## YRu2GeC [Cmcm], neutral C interstitial, 30-atom cell, from the pure elements
MS-PBEl results
remark: doubtful: it includes the strain energy of another functional's geometry
formation energy E_f: 1.79 eV

## CaRu6P4 [P-6m2], neutral vacant ruthenium site (4-fold site), 33-atom simulation cell, with respect to the elemental phases
r2SCAN results
formation energy E_f: 0.93 eV

## ScAl2N3 [P3m1], neutral vacant nitrogen site (site 4 of 6), 48-atom simulation cell, with respect to the elemental phases
LDA results
remark: doubtful: it includes the strain energy of another functional's geometry
formation energy E_f: 5.74 eV

## BeHg6Te7 [R3], neutral Te interstitial, 28-atom cell, from the pure elements
r2SCAN results
formation energy E_f: 1.40 eV

## In3GaN4 [R-3m], neutral vacant nitrogen site (next to 3 Ga and 3 In), 32-atom simulation cell, with respect to the elemental phases
HSE06 results
remark: doubtful: it includes the strain energy of another functional's geometry
formation energy E_f: 1.73 eV

## Ca3La5Se8 [R-3m], neutral vacant lanthanum site (site 3 of 3), 32-atom simulation cell, with respect to the elemental phases
WC results
remark: doubtful: it includes the strain energy of another functional's geometry
formation energy E_f: 2.18 eV

## Cs2LiBi [Cmcm], neutral interstitial lithium, 32-atom simulation cell, with respect to the elemental phases
r2SCAN results
formation energy E_f: 1.02 eV

## Ru2Cl5I [Amm2], neutral xenon interstitial defect, 32-atom simulation cell, with respect to the elemental phases
PET-MAD-S 1.6 (machine-learned potential) results
remark: doubtful: it includes the strain energy of another functional's geometry
formation energy E_f: 2.99 eV

## HfZrPtTe6 [P3m1], neutral vacant tellurium site (site 4 of 6), 36-atom simulation cell, with respect to the elemental phases
MS-PBEl results
remark: doubtful: it includes the strain energy of another functional's geometry
formation energy E_f: 1.57 eV

## In3Al4P2As5 [Cm], neutral vacant aluminum site (site 1 of 4), 42-atom simulation cell, with respect to the elemental phases
r2SCAN results
remark: doubtful
formation energy E_f: 4.75 eV

## In5AlPSb5 [P1], neutral phosphorus-on-antimony antisite defect (site 2 of 5), 36-atom simulation cell, with respect to the elemental phases
LDA results
remark: doubtful: it includes the strain energy of another functional's geometry
formation energy E_f: 0.18 eV

## Au2AgZn [P4/mmm], neutral gold-on-zinc antisite defect, 32-atom simulation cell, with respect to the elemental phases
PBEsol results
formation energy E_f: 0.65 eV